Simulation summary

Within PBE, sodium hexafluoroyttrate (space group P2_1/c) is found to have a computed bandgap of 6.49 eV.